Computed values

MgO$_{14}$Rb$_3$Rh$_3$Sn$_3$ (P1, No. 1) by r2SCAN meta-GGA => incompressibility 63 GPa
NiGaSn intermetallic (R$\bar{3}$m, No. 166) by r2SCAN meta-GGA => incompressibility 106 GPa
scandium iridium oxide (ScIrO$_4$) (P2$_1$/c, No. 14) by r2SCAN meta-GGA => incompressibility 193 GPa
sodium lutetium oxide (NaLuO$_2$) (R$\bar{3}$m, No. 166) by r2SCAN meta-GGA => incompressibility 98 GPa
Cu4NiAl3S8 (P-4) by r2SCAN meta-GGA => incompressibility 88 GPa
Ni$_3$Ir$_{13}$ intermetallic (Amm2, No. 38) by r2SCAN meta-GGA => incompressibility 334 GPa
rubidium gallium sulfide (RbGaS$_2$) (C2/c, No. 15) by r2SCAN+rVV10 => incompressibility 35 GPa
PtRh2S4 (C2/m) by r2SCAN+rVV10 => incompressibility 155 GPa